Relaxed structures from a DFT study of dicobalt hexacarbonyl tert-butylacetylene adsorbed on hydroxylated β-Ga2O3(010), with 5.8 terminal OH and 5.8 bridging OH per nm²

They can include metastable forms and reference structures, such as a clean host or a free molecule. Learned potentials proposed many of the starting structures, and made any amorphous part.

A slab (C12Co2Ga48H42O94), relaxed in r2SCAN+rVV10 with the first 64 atoms held:
198
Lattice="11.595 0 0 -2.9132 11.8541 0 0 0 36" pbc="T T F"
H 0.086 2.013 5
H 5.877 2.017 5.003
H 3.481 5.823 5.08
H 9.279 5.826 5.08
H 0.776 6.104 5.14
H 6.575 6.106 5.142
H 3.143 9.469 5.338
H 8.938 9.467 5.337
O 2.661 6.245 5.365
O 8.458 6.245 5.366
O -0.102 5.953 5.536
O 5.697 5.956 5.538
O 2.764 10.25 5.752
O 8.56 10.249 5.751
O -0.211 1.915 5.909
O 5.583 1.913 5.912
H -0.789 7.461 6.334
H 5.008 7.463 6.335
H 4.661 0.448 6.402
H 10.461 0.448 6.402
H -1.98 11.414 6.382
H 3.818 11.414 6.382
H 4.384 3.201 6.571
H 10.173 3.206 6.567
Ga 0.117 4.928 7.009
Ga 5.914 4.929 7.009
Ga 2.827 6.977 6.999
Ga 8.624 6.977 7
O 1.466 0.061 7.066
O 7.263 0.061 7.067
O -1.32 7.886 7.054
O 4.476 7.888 7.054
O 1.3 11.826 7.138
O 7.098 11.827 7.137
O 1.547 3.789 7.156
O 7.344 3.789 7.156
O 4.306 3.982 7.152
O 10.102 3.982 7.155
O 1.374 8.075 7.207
O 7.172 8.075 7.207
Ga 1.709 9.922 7.244
Ga 7.506 9.922 7.244
Ga 1.116 1.959 7.26
Ga 6.912 1.959 7.261
Ga 2.921 4.041 8.534
Ga 8.717 4.042 8.535
Ga 4.236 1.048 8.644
Ga 10.034 1.049 8.644
O 2.686 2.036 8.598
O 8.483 2.036 8.598
O 0.06 5.902 8.586
O 5.857 5.903 8.587
O 2.857 5.961 8.554
O 8.654 5.961 8.554
Ga -0.029 7.827 8.558
Ga 5.768 7.827 8.558
O 0.17 9.835 8.603
O 5.967 9.835 8.604
Ga -1.381 10.825 8.586
Ga 4.416 10.825 8.587
O 2.834 9.941 8.747
O 8.632 9.941 8.747
O 0.025 1.931 8.768
O 5.823 1.93 8.769
O 9.951 3.98 10.05
O -1.291 7.877 10.04
O 4.505 7.881 10.039
O 7.341 3.847 10.135
O 1.542 3.853 10.133
O 4.15 3.984 10.051
Ga -0.034 4.848 10.082
Ga 5.765 4.84 10.072
Ga 2.898 7.002 10.073
Ga 8.695 7.004 10.067
O 1.33 8.01 10.14
O 7.127 8.013 10.138
O 4.274 0.048 10.188
O 10.074 0.047 10.186
Ga 1.328 1.875 10.215
Ga 7.126 1.872 10.221
Ga 1.55 9.991 10.212
Ga 7.344 9.99 10.21
O -1.405 11.818 10.153
O 4.395 11.816 10.157
O 2.774 2.065 11.648
Ga 8.792 4.04 11.57
Ga 2.983 4.054 11.567
O 0.046 5.896 11.598
O 5.846 5.901 11.576
O 2.813 5.969 11.596
O 8.611 5.955 11.579
Ga -0.124 7.812 11.567
Ga 5.666 7.818 11.566
O 0.095 9.795 11.641
O 5.886 9.804 11.644
Ga 4.354 1.07 11.727
Ga 10.149 1.062 11.726
O 0.164 1.936 11.744
O 5.972 1.924 11.746
O 8.576 2.06 11.657
O 2.707 9.934 11.744
O 8.503 9.937 11.743
Ga -1.476 10.802 11.698
Ga 4.315 10.814 11.711
O 4.279 4.009 13.013
O 10.087 3.998 13.02
O -1.42 7.862 13.005
O 4.376 7.852 13.019
Ga 0.071 4.896 13.138
Ga 5.871 4.886 13.095
Ga 2.793 6.962 13.145
Ga 8.592 6.97 13.107
O 4.274 0.028 13.241
O 10.082 0.032 13.249
Ga 1.421 1.904 13.225
O 1.634 3.919 13.174
O 7.427 3.899 13.182
O 1.233 7.944 13.182
O 7.036 7.956 13.15
Ga 1.437 9.958 13.228
Ga 7.235 9.956 13.223
O -1.427 11.83 13.232
Ga 7.222 1.897 13.261
O 4.376 11.831 13.26
Ga 3.184 3.988 14.536
Ga 8.987 4.013 14.539
Ga -0.326 7.861 14.538
Ga 5.493 7.852 14.528
O 2.796 2.143 14.597
O 8.627 2.159 14.624
O 8.612 5.908 14.627
O 5.891 5.96 14.607
O 0.022 9.716 14.581
O 5.842 9.698 14.583
O 5.849 1.945 14.664
O 0.093 1.978 14.729
O 2.851 5.893 14.683
O 0.059 5.958 14.672
O 2.749 9.905 14.719
Ga 4.229 1.018 14.804
Ga 10.053 1.032 14.808
O 8.535 9.896 14.767
Ga -1.413 10.827 14.786
Ga 4.399 10.809 14.805
H 5.742 2.754 15.205
H 5.449 5.468 15.338
H 9.127 6.419 15.318
H -0.473 5.463 15.357
H 3.394 6.401 15.356
H 7.981 10.355 15.449
H 0.662 1.681 15.467
H 2.212 10.256 15.464
O 4.563 4.026 15.838
O 10.058 4.3 16.031
O 4.441 7.532 16.026
O -1.52 7.633 15.96
H 9.468 8.383 16.001
O 4.391 0.001 16.288
H 10.512 3.51 16.338
O -1.39 11.816 16.308
O 7.322 11.827 16.269
H 4.017 8.316 16.387
O 4.576 11.518 16.448
H 6.701 0.146 16.724
O 1.638 3.887 16.698
O 1.474 8.137 16.681
H 0.605 11.74 16.695
H 6.437 11.692 16.657
H 4.288 3.929 16.753
H -2.244 11.756 16.762
C 1.429 4.715 17.471
C 1.316 7.321 17.472
H 10.028 5.977 17.779
H -1.231 8.994 18.5
O -0.413 2.305 18.552
C -0.885 6.021 18.612
Co 1.071 6.018 18.594
H 0.427 9.308 19.031
C -0.422 3.262 19.179
C -0.6 9.174 19.373
C 2.452 6.209 19.713
C -0.444 6.735 19.651
H -0.918 10.104 19.851
Co -0.468 4.808 20.064
H 8.738 7.768 20.155
O 3.345 6.325 20.414
C -0.7 8.018 20.382
C 9.536 4.64 20.773
C 9.466 7.963 20.945
H 1.314 8.3 21.142
O 8.491 4.506 21.214
H 9.222 8.92 21.411
C 0.563 4.673 21.514
C 0.293 8.236 21.52
H 9.374 7.185 21.703
H 0.066 9.169 22.039
H 0.244 7.422 22.246
O 1.228 4.595 22.439

A slab (C12Co2Ga48H42O94), relaxed in r2SCAN+rVV10 with the first 64 atoms held:
198
Lattice="11.595 0 0 -2.9132 11.8541 0 0 0 36" pbc="T T F"
H 0.086 2.013 5
H 5.877 2.017 5.003
H 3.481 5.823 5.08
H 9.279 5.826 5.08
H 0.776 6.104 5.14
H 6.575 6.106 5.142
H 3.143 9.469 5.338
H 8.938 9.467 5.337
O 2.661 6.245 5.365
O 8.458 6.245 5.366
O -0.102 5.953 5.536
O 5.697 5.956 5.538
O 2.764 10.25 5.752
O 8.56 10.249 5.751
O -0.211 1.915 5.909
O 5.583 1.913 5.912
H -0.789 7.461 6.334
H 5.008 7.463 6.335
H 4.661 0.448 6.402
H 10.461 0.448 6.402
H -1.98 11.414 6.382
H 3.818 11.414 6.382
H 4.384 3.201 6.571
H 10.173 3.206 6.567
Ga 0.117 4.928 7.009
Ga 5.914 4.929 7.009
Ga 2.827 6.977 6.999
Ga 8.624 6.977 7
O 1.466 0.061 7.066
O 7.263 0.061 7.067
O -1.32 7.886 7.054
O 4.476 7.888 7.054
O 1.3 11.826 7.138
O 7.098 11.827 7.137
O 1.547 3.789 7.156
O 7.344 3.789 7.156
O 4.306 3.982 7.152
O 10.102 3.982 7.155
O 1.374 8.075 7.207
O 7.172 8.075 7.207
Ga 1.709 9.922 7.244
Ga 7.506 9.922 7.244
Ga 1.116 1.959 7.26
Ga 6.912 1.959 7.261
Ga 2.921 4.041 8.534
Ga 8.717 4.042 8.535
Ga 4.236 1.048 8.644
Ga 10.034 1.049 8.644
O 2.686 2.036 8.598
O 8.483 2.036 8.598
O 0.06 5.902 8.586
O 5.857 5.903 8.587
O 2.857 5.961 8.554
O 8.654 5.961 8.554
Ga -0.029 7.827 8.558
Ga 5.768 7.827 8.558
O 0.17 9.835 8.603
O 5.967 9.835 8.604
Ga -1.381 10.825 8.586
Ga 4.416 10.825 8.587
O 2.834 9.941 8.747
O 8.632 9.941 8.747
O 0.025 1.931 8.768
O 5.823 1.93 8.769
O 4.151 3.977 10.045
O 9.947 3.98 10.047
O -1.293 7.879 10.041
O 4.505 7.88 10.041
O 1.541 3.847 10.133
O 7.339 3.848 10.134
Ga -0.036 4.839 10.069
Ga 5.762 4.838 10.069
Ga 2.898 7.003 10.073
Ga 8.695 7.002 10.074
O 1.33 8.014 10.139
O 7.127 8.014 10.139
O 4.275 0.047 10.187
O 10.073 0.048 10.189
Ga 1.328 1.868 10.22
Ga 7.128 1.868 10.221
Ga 1.549 9.991 10.214
Ga 7.347 9.992 10.212
O -1.401 11.814 10.155
O 4.396 11.813 10.158
Ga 2.984 4.041 11.557
Ga 8.781 4.043 11.56
O 0.051 5.903 11.569
O 5.845 5.9 11.571
O 2.815 5.958 11.591
O 8.611 5.962 11.595
Ga -0.127 7.819 11.567
Ga 5.672 7.817 11.566
O 0.091 9.798 11.648
O 5.888 9.799 11.649
Ga 4.353 1.066 11.729
Ga 10.149 1.062 11.736
O 0.169 1.922 11.742
O 5.97 1.922 11.744
O 2.774 2.059 11.659
O 8.573 2.06 11.659
O 2.708 9.938 11.747
O 8.504 9.939 11.745
Ga -1.478 10.81 11.708
Ga 4.319 10.812 11.714
O 4.291 4.002 12.995
O 10.087 4.009 12.995
O -1.41 7.844 13.025
O 4.384 7.845 13.021
Ga 0.079 4.893 13.087
Ga 5.877 4.891 13.091
Ga 2.801 6.955 13.136
Ga 8.598 6.96 13.142
O 4.262 0.029 13.246
O 1.635 3.908 13.17
O 7.432 3.908 13.173
O 1.25 7.945 13.165
O 7.04 7.943 13.162
Ga 1.449 9.956 13.236
Ga 7.237 9.956 13.231
O 10.062 0.029 13.259
Ga 1.402 1.894 13.259
Ga 7.209 1.893 13.26
O -1.44 11.826 13.257
O 4.361 11.826 13.263
Ga 3.204 3.991 14.504
Ga 9.005 3.992 14.512
Ga -0.292 7.846 14.536
Ga 5.496 7.85 14.533
O 0.023 1.977 14.647
O 2.778 2.158 14.637
O 8.584 2.16 14.631
O 0.111 5.949 14.61
O 5.903 5.952 14.612
O 0.047 9.694 14.584
O 5.839 9.694 14.59
O 5.827 1.952 14.653
O 2.86 5.884 14.673
O 8.656 5.889 14.678
O 8.538 9.875 14.731
Ga 4.212 1.018 14.809
Ga 10.014 1.022 14.827
O 2.743 9.905 14.753
Ga -1.409 10.786 14.791
Ga 4.398 10.807 14.813
H -0.086 2.787 15.186
H 5.741 2.751 15.211
H -0.34 5.467 15.343
H 5.463 5.472 15.351
H 3.39 6.389 15.36
H 9.184 6.385 15.368
H 2.209 10.325 15.471
H 8.013 10.28 15.461
O 4.532 4.03 15.843
O 10.34 4.046 15.842
O -1.329 7.514 16.036
O 4.436 7.514 16.022
O 10.271 0.012 16.303
O 1.496 11.848 16.283
H 4.042 8.292 16.428
O -1.264 11.554 16.408
O 4.611 11.555 16.433
H -1.679 8.288 16.486
H 0.61 11.675 16.65
H 0.801 0.077 16.68
H 6.773 0.245 16.696
H 4.247 3.83 16.739
H 10.048 3.881 16.744
H 6.482 11.699 16.697
H 2.089 2.142 16.986
H 1.576 5.201 17.036
C 2.094 2.377 18.043
H 3.911 5.262 18.024
C 1.183 5.444 18.027
H 0.158 5.075 18.091
H 1.148 6.533 18.118
O 5.847 2.45 18.205
O 9.927 2.904 18.557
C 4.839 2.249 18.712
C 10.946 2.511 18.914
C 2.102 3.354 18.96
C 3.482 5.426 19.014
C 2.064 4.849 19.136
H 3.445 6.507 19.165
O -2.641 10.896 19.172
C 0.532 0.148 19.267
O 0.652 10.831 19.313
C 3.466 0.112 19.381
Co 0.872 1.896 19.487
Co 3.315 1.887 19.483
H 4.148 4.998 19.765
C 1.498 5.231 20.504
H 0.466 4.892 20.609
H 1.513 6.316 20.621
C 0.678 2.154 21.239
C 3.675 2.362 21.166
H 2.088 4.794 21.312
O 3.922 2.693 22.23
O 0.56 2.312 22.364

A slab (C12Co2Ga48H42O94), relaxed in r2SCAN+rVV10 with the first 64 atoms held:
198
Lattice="11.595 0 0 -2.9132 11.8541 0 0 0 36" pbc="T T F"
H 0.086 2.013 5
H 5.877 2.017 5.003
H 3.481 5.823 5.08
H 9.279 5.826 5.08
H 0.776 6.104 5.14
H 6.575 6.106 5.142
H 3.143 9.469 5.338
H 8.938 9.467 5.337
O 2.661 6.245 5.365
O 8.458 6.245 5.366
O -0.102 5.953 5.536
O 5.697 5.956 5.538
O 2.764 10.25 5.752
O 8.56 10.249 5.751
O -0.211 1.915 5.909
O 5.583 1.913 5.912
H -0.789 7.461 6.334
H 5.008 7.463 6.335
H 4.661 0.448 6.402
H 10.461 0.448 6.402
H -1.98 11.414 6.382
H 3.818 11.414 6.382
H 4.384 3.201 6.571
H 10.173 3.206 6.567
Ga 0.117 4.928 7.009
Ga 5.914 4.929 7.009
Ga 2.827 6.977 6.999
Ga 8.624 6.977 7
O 1.466 0.061 7.066
O 7.263 0.061 7.067
O -1.32 7.886 7.054
O 4.476 7.888 7.054
O 1.3 11.826 7.138
O 7.098 11.827 7.137
O 1.547 3.789 7.156
O 7.344 3.789 7.156
O 4.306 3.982 7.152
O 10.102 3.982 7.155
O 1.374 8.075 7.207
O 7.172 8.075 7.207
Ga 1.709 9.922 7.244
Ga 7.506 9.922 7.244
Ga 1.116 1.959 7.26
Ga 6.912 1.959 7.261
Ga 2.921 4.041 8.534
Ga 8.717 4.042 8.535
Ga 4.236 1.048 8.644
Ga 10.034 1.049 8.644
O 2.686 2.036 8.598
O 8.483 2.036 8.598
O 0.06 5.902 8.586
O 5.857 5.903 8.587
O 2.857 5.961 8.554
O 8.654 5.961 8.554
Ga -0.029 7.827 8.558
Ga 5.768 7.827 8.558
O 0.17 9.835 8.603
O 5.967 9.835 8.604
Ga -1.381 10.825 8.586
Ga 4.416 10.825 8.587
O 2.834 9.941 8.747
O 8.632 9.941 8.747
O 0.025 1.931 8.768
O 5.823 1.93 8.769
O 4.151 3.977 10.046
O 9.948 3.979 10.049
O -1.294 7.883 10.036
O 4.503 7.883 10.034
O 1.54 3.846 10.132
O 7.338 3.845 10.135
Ga -0.035 4.839 10.071
Ga 5.763 4.838 10.071
Ga 2.897 7.005 10.069
Ga 8.696 7.004 10.069
O 1.331 8.018 10.14
O 7.128 8.016 10.139
O 4.274 0.05 10.19
O 10.072 0.048 10.188
Ga 1.328 1.868 10.22
Ga 7.125 1.867 10.222
Ga 1.55 9.996 10.215
Ga 7.347 9.995 10.214
O -1.403 11.814 10.157
O 4.396 11.813 10.16
Ga 2.983 4.04 11.559
Ga 8.782 4.04 11.565
O 0.045 5.907 11.571
O 5.846 5.904 11.572
O 2.808 5.955 11.58
O 8.609 5.958 11.583
Ga -0.127 7.824 11.561
Ga 5.67 7.821 11.555
O 0.091 9.804 11.649
Ga 4.352 1.062 11.738
Ga 10.15 1.061 11.734
O 0.17 1.921 11.743
O 5.971 1.916 11.748
O 2.776 2.059 11.659
O 8.573 2.059 11.663
O 5.888 9.802 11.651
Ga -1.479 10.814 11.713
Ga 4.32 10.817 11.72
O 2.705 9.95 11.753
O 8.502 9.943 11.751
O 4.291 4.011 12.999
O 10.085 4.012 13.006
O 4.367 7.847 12.99
O -1.425 7.855 13.004
Ga 0.077 4.899 13.094
Ga 5.878 4.897 13.095
Ga 2.786 6.949 13.123
Ga 8.591 6.955 13.123
O 1.628 3.909 13.165
O 7.43 3.911 13.172
O 7.037 7.945 13.162
O 1.24 7.95 13.161
Ga 1.446 9.961 13.241
Ga 7.242 9.955 13.24
O 4.265 0.034 13.264
O 10.062 0.029 13.257
Ga 1.406 1.9 13.259
Ga 7.208 1.899 13.263
O -1.439 11.831 13.262
O 4.365 11.828 13.275
Ga 3.206 3.996 14.513
Ga 9.003 4.001 14.528
Ga 5.467 7.846 14.503
Ga -0.318 7.853 14.519
O 0.023 1.97 14.649
O 5.82 1.975 14.647
O 2.781 2.168 14.631
O 8.581 2.17 14.64
O 0.092 5.967 14.618
O 5.889 5.958 14.627
O 0.038 9.694 14.589
O 5.836 9.685 14.593
O 2.833 5.877 14.655
O 8.642 5.889 14.657
Ga 4.21 1.034 14.829
Ga 10.008 1.031 14.817
O 2.742 9.9 14.766
O 8.535 9.906 14.771
Ga -1.4 10.812 14.809
Ga 4.399 10.806 14.823
H -0.051 2.76 15.219
H 5.796 2.733 15.257
H -0.364 5.462 15.337
H 5.412 5.459 15.336
H 3.367 6.408 15.331
H 9.172 6.41 15.336
H 2.21 10.34 15.477
H 8.001 10.377 15.464
O 4.513 4.056 15.88
O 10.355 4.055 15.854
O 4.315 7.562 15.937
O -1.446 7.56 15.976
H 3.756 8.324 16.125
H -1.963 8.339 16.205
O 1.547 11.85 16.286
O 7.324 11.83 16.269
O -1.213 11.579 16.424
O 4.584 11.549 16.451
H 6.675 0.11 16.743
H 0.889 0.164 16.708
H 0.679 11.689 16.696
H 6.448 11.698 16.677
H 10.034 4.039 16.76
H 4.169 4.099 16.776
H 7.003 8.463 16.939
O 7.695 4.659 17.255
C 7.189 5.446 17.923
C 6.909 8.207 17.985
H -1.94 9.531 18.035
O 3.157 9.188 18.228
H -1.699 6.974 18.286
O 3.619 5.814 18.35
C 4.696 6.156 18.538
C 4.202 9.075 18.679
Co 6.368 6.594 18.943
C 7.602 8.126 19.129
C -2.022 9.598 19.12
C 9.843 7.117 19.367
Co 5.825 8.929 19.417
H 8.976 10.479 19.36
C 6.241 10.629 19.381
O 6.482 11.746 19.372
H -1.017 9.752 19.519
H -0.738 7.289 19.736
C 8.964 8.326 19.728
H 9.459 6.207 19.833
C 6.607 5.884 20.563
C 8.894 8.471 21.247
C 5.556 8.705 21.163
H 8.322 9.356 21.529
O 6.78 5.401 21.583
H 8.431 7.599 21.712
H -1.693 8.574 21.654
O 5.387 8.533 22.279

A slab (C12Co2Ga48H42O94), relaxed in r2SCAN+rVV10 with the first 64 atoms held:
198
Lattice="11.595 0 0 -2.9132 11.8541 0 0 0 36" pbc="T T F"
H 0.086 2.013 5
H 5.877 2.017 5.003
H 3.481 5.823 5.08
H 9.279 5.826 5.08
H 0.776 6.104 5.14
H 6.575 6.106 5.142
H 3.143 9.469 5.338
H 8.938 9.467 5.337
O 2.661 6.245 5.365
O 8.458 6.245 5.366
O -0.102 5.953 5.536
O 5.697 5.956 5.538
O 2.764 10.25 5.752
O 8.56 10.249 5.751
O -0.211 1.915 5.909
O 5.583 1.913 5.912
H -0.789 7.461 6.334
H 5.008 7.463 6.335
H 4.661 0.448 6.402
H 10.461 0.448 6.402
H -1.98 11.414 6.382
H 3.818 11.414 6.382
H 4.384 3.201 6.571
H 10.173 3.206 6.567
Ga 0.117 4.928 7.009
Ga 5.914 4.929 7.009
Ga 2.827 6.977 6.999
Ga 8.624 6.977 7
O 1.466 0.061 7.066
O 7.263 0.061 7.067
O -1.32 7.886 7.054
O 4.476 7.888 7.054
O 1.3 11.826 7.138
O 7.098 11.827 7.137
O 1.547 3.789 7.156
O 7.344 3.789 7.156
O 4.306 3.982 7.152
O 10.102 3.982 7.155
O 1.374 8.075 7.207
O 7.172 8.075 7.207
Ga 1.709 9.922 7.244
Ga 7.506 9.922 7.244
Ga 1.116 1.959 7.26
Ga 6.912 1.959 7.261
Ga 2.921 4.041 8.534
Ga 8.717 4.042 8.535
Ga 4.236 1.048 8.644
Ga 10.034 1.049 8.644
O 2.686 2.036 8.598
O 8.483 2.036 8.598
O 0.06 5.902 8.586
O 5.857 5.903 8.587
O 2.857 5.961 8.554
O 8.654 5.961 8.554
Ga -0.029 7.827 8.558
Ga 5.768 7.827 8.558
O 0.17 9.835 8.603
O 5.967 9.835 8.604
Ga -1.381 10.825 8.586
Ga 4.416 10.825 8.587
O 2.834 9.941 8.747
O 8.632 9.941 8.747
O 0.025 1.931 8.768
O 5.823 1.93 8.769
O 4.151 3.979 10.046
O 9.948 3.976 10.046
O -1.293 7.88 10.039
O 4.504 7.879 10.041
O 1.542 3.846 10.133
O 7.338 3.847 10.133
Ga -0.036 4.836 10.066
Ga 5.762 4.839 10.069
Ga 2.897 7.001 10.074
Ga 8.695 7.002 10.073
O 1.33 8.014 10.138
O 7.128 8.014 10.14
O 4.276 0.048 10.189
O 10.073 0.048 10.188
Ga 1.33 1.867 10.221
Ga 7.126 1.869 10.221
Ga 1.55 9.992 10.211
Ga 7.347 9.992 10.213
O -1.402 11.813 10.157
O 4.397 11.815 10.156
Ga 2.985 4.042 11.559
Ga 8.782 4.04 11.559
O 0.048 5.901 11.565
O 5.849 5.903 11.569
O 2.815 5.96 11.595
O 8.613 5.957 11.591
Ga -0.126 7.817 11.564
Ga 5.671 7.82 11.567
O 0.09 9.8 11.647
O 5.888 9.799 11.649
Ga 4.353 1.063 11.735
Ga 10.151 1.064 11.731
O 0.174 1.92 11.745
O 5.969 1.922 11.745
O 2.776 2.059 11.658
O 8.573 2.058 11.662
O 2.708 9.94 11.743
O 8.504 9.941 11.748
Ga -1.478 10.812 11.713
Ga 4.319 10.814 11.71
O 4.293 4.007 12.994
O 10.094 4.002 12.994
O -1.416 7.845 13.017
O 4.388 7.843 13.026
Ga 0.084 4.894 13.084
Ga 5.88 4.891 13.086
Ga 2.801 6.961 13.14
Ga 8.598 6.952 13.137
O 1.637 3.906 13.172
O 7.437 3.908 13.17
O 1.243 7.943 13.154
O 7.048 7.944 13.165
Ga 1.437 9.954 13.226
Ga 7.245 9.958 13.236
O 4.266 0.028 13.256
O 10.058 0.032 13.251
Ga 1.411 1.891 13.262
Ga 7.203 1.897 13.263
O -1.435 11.824 13.264
O 4.357 11.828 13.262
Ga 3.207 3.991 14.507
Ga 9.017 3.994 14.51
Ga -0.301 7.848 14.529
Ga 5.508 7.845 14.536
O 2.788 2.159 14.631
O 8.577 2.167 14.647
O 5.912 5.946 14.611
O 0.116 5.959 14.601
O 0.039 9.691 14.587
O 5.843 9.692 14.582
O 0.032 1.947 14.659
O 5.821 1.975 14.654
O 2.863 5.889 14.676
O 8.66 5.884 14.678
O 2.736 9.864 14.723
Ga 4.216 1.018 14.824
Ga 10.008 1.022 14.817
O 8.537 9.903 14.753
Ga -1.404 10.803 14.813
Ga 4.383 10.777 14.789
H -0.048 2.742 15.224
H 5.703 2.789 15.185
H -0.331 5.455 15.324
H 5.452 5.469 15.341
H 3.389 6.384 15.368
H 9.197 6.397 15.357
H 2.211 10.263 15.455
H 8.002 10.324 15.47
O 4.535 4.047 15.847
O 10.378 4.037 15.822
O -1.365 7.511 16.017
O 4.477 7.511 16.039
O 1.546 11.85 16.293
O 7.281 11.839 16.283
H -1.767 8.289 16.414
O -1.196 11.54 16.439
O 4.514 11.517 16.42
H 4.139 8.284 16.498
H 6.394 11.662 16.642
H 6.577 0.029 16.699
H 0.957 0.213 16.711
H 4.22 3.865 16.738
H 10.117 4.04 16.746
H 0.666 11.684 16.68
H 7.517 2.104 17.027
H 8.33 5.128 17.353
H 5.877 4.984 17.824
C 7.482 2.271 18.096
O -0.372 2.536 18.402
O 3.741 2.587 18.352
C 8.541 5.315 18.408
H 8.562 6.397 18.553
H 9.534 4.932 18.659
C 4.74 2.244 18.803
C 10.214 2.224 18.848
C 6.096 5.241 18.863
H 6.103 6.33 18.941
C 7.471 3.196 19.066
O 2.899 10.687 19.134
O 6.177 10.692 19.134
C 7.459 4.681 19.294
C 3.082 11.806 19.26
C 6.009 11.812 19.271
Co 6.244 1.709 19.494
Co 8.688 1.713 19.519
H 5.296 4.858 19.499
C 7.722 5.037 20.755
H 7.647 6.117 20.894
H 8.721 4.725 21.061
C 5.938 1.999 21.227
C 8.962 1.976 21.263
H 6.995 4.56 21.414
O 5.734 2.193 22.334
O 9.136 2.139 22.38
